DFT results

- cubic CoGaNbNi (space group No. 216): r²SCAN wavelength of the reflectance dip 620 nm, R at the reflectance dip 46 %
- tetragonal AlAu2BaMg (space group No. 119): r²SCAN wavelength of the reflectance dip 460 nm, R at the reflectance dip 58 %
- orthorhombic Ca5LaMg6 (space group No. 71): r²SCAN wavelength of the reflectance dip 420 nm, R at the reflectance dip 48 %
- cubic Fe2VZn (space group No. 225): r²SCAN wavelength of the reflectance dip 410 nm, R at the reflectance dip 50 %
- hexagonal Ag4InSc (space group No. 191): r²SCAN wavelength of the reflectance dip 530 nm, R at the reflectance dip 38 %
- hexagonal IrSc3Si2Y3 (space group No. 189): r²SCAN wavelength of the reflectance dip 410 nm, R at the reflectance dip 40 %
- orthorhombic AsBa2CuP (space group No. 59): r2SCAN+rVV10 wavelength of the reflectance dip 700 nm, R at the reflectance dip 30 %
- Hf2MnFe (space group Fm-3m): r²SCAN wavelength of the reflectance dip 600 nm, R at the reflectance dip 35 %
- Hf4GaGe (space group I422): r²SCAN wavelength of the reflectance dip 480 nm, R at the reflectance dip 42 %
- monoclinic CLa4O2S (space group No. 10): r²SCAN wavelength of the reflectance dip 420 nm, R at the reflectance dip 15 %
- Sr2CuAu3Ge4 (space group P-4m2): r²SCAN wavelength of the reflectance dip 470 nm, R at the reflectance dip 36 %
- orthorhombic AgAl5La2 (space group No. 63): r²SCAN wavelength of the reflectance dip 500 nm, R at the reflectance dip 57 %